| Crystal | Symmetry | System | Theory | Result |
|---|---|---|---|---|
| Ag1 Ga1 Te3 Zn1 | Cm, No. 8 | temperature: 300, mass of: Te, mass: 79.0 | Boltzmann equation in r²SCAN+rVV10, with Te's mass set to 79 | mean lattice thermal conductivity at 300 K by the Boltzmann equation in r2SCAN, with one element's mass changed 2.88 W/(m K); lattice thermal conductivity in its best direction at 300 K by the Boltzmann equation in r2SCAN, with one element's mass changed 3.38 W/(m K); lattice thermal conductivity in its worst direction at 300 K by the Boltzmann equation in r2SCAN, with one element's mass changed 2.54 W/(m K); ratio of the best direction's lattice thermal conductivity to the worst's at 300 K by the Boltzmann equation in r2SCAN, with one element's mass changed 1.33; mean lattice thermal conductivity with one isotope of each element at 300 K by the Boltzmann equation in r2SCAN, with one element's mass changed 2.90 W/(m K); mean width of the phonons, as a share of their frequency, at 300 K by the Boltzmann equation in r2SCAN, with one element's mass changed 2.86 % |
| Fe1 P1 Ta1 | Pnma, No. 62 | - | r²SCAN+rVV10 | magnetic moment 0.0 μB/atom |
| Y2CuSe | Cmcm | - | r2SCAN | density 5.78 g/cm³; energy above competing phases 13 meV/atom; cohesive energy 4.81 eV/atom; states at Fermi level 0.52 per eV per atom |
| Lu1 Ni5 | P6/mmm, No. 191 | - | r2SCAN | largest atomic moment 0.52 μB; magnetisation 0.29 T; size of the spin polarisation at Fermi level 52 %; lead of parallel spins over the best other order 26 meV per magnetic atom |
| Hf3CSb | Cmcm | - | r2SCAN | volume 18 Å³/atom |
| ordered Mg0.25Cd0.25Zn0.5Se | I-42m, No. 121 | - | HSE06 | calculated band gap 2.4 eV |
| Bi3 Ga1 Se6 | R3m, No. 160 | - | r²SCAN+rVV10 | density 7.16 g/cm³; energy above competing phases 76 meV/atom; cohesive energy 3.11 eV/atom |
| TiVN | P4/nmm | - | linear response in r²SCAN | electron-phonon coupling λ 0.33 |